1. rhombohedral yttrium oxide fluoride: DFT-r2SCAN electronic permittivity 3.24, lowest optical vibration at Γ 137 cm⁻¹, highest vibration at Γ, with the longitudinal shift 601 cm⁻¹